DFT results

## C₄H₁₆B₂N₂ (space group #2)
r2SCAN+rVV10 results
main component V_zz of the EFG tensor at B: -1.72 ×10²¹ V/m²
boron electric field gradient (EFG) asymmetry parameter: 0.55
absolute value of eQV_zz/h at the boron nucleus: 1.69 MHz
highest pure quadrupole resonance frequency of boron: 0.885 MHz
main component V_zz of the EFG tensor at N: -6.01 ×10²¹ V/m²
nitrogen electric field gradient (EFG) asymmetry parameter: 0.62

## Na₂Mg₃H₈ (space group #12)
r²SCAN results
energy above the ground-state hull: 9 meV atom⁻¹
cohesive energy of the solid: 2.28 eV/atom
crystallographic density D_x: 1.33 g/cm3